DFT results

According to DFT (r2SCAN), the (10-17) face of CoFe6 [R-3m, No. 166] has a work function φ of 4.9 eV. According to DFT (r2SCAN), the (105) face of Mo4Ta3 [I4/mmm, No. 139] has a work function φ of 4.4 eV. At the DFT (r2SCAN) level, the (100) surface of A15 Mo3Ga [Pm-3n] shows a work function φ of 4.3 eV. According to DFT (r2SCAN), the (21-2) face of Cr5P3Zr [P21/m, No. 11] has a work function φ of 4.3 eV. At the DFT (r2SCAN) level, the (011) face of MoN2Na [Pbca, No. 61] shows a work function φ of 2.7 eV. According to DFT (r2SCAN), the (0001) surface of Zr5ZnSn3 [P63/mcm] has a work function φ of 3.4 eV. At the DFT (r2SCAN) level, the (116) face of As3Pd3Sr2 [Immm, No. 71] shows a work function φ of 3.8 eV. According to DFT (r2SCAN), the (31-1) surface of Hf2Cr2C3 [C2/m] has a work function φ of 3.9 eV. At the DFT (r2SCAN) level, the (11-22) face of Ho2Ir3Ru [P63/mmc, No. 194] shows a work function φ of 4.0 eV. According to r²SCAN+rVV10, the (0001) surface of Bi2Te3-type In2Te3 [R-3m] has a work function φ of 5.5 eV. According to DFT (r2SCAN), the (321) face of AuNb6Rh [Pm-3, No. 200] has a work function φ of 3.9 eV. According to DFT (r2SCAN), the (111) face of antiperovskite InNNi3 (no spin) has a work function φ of 4.8 eV.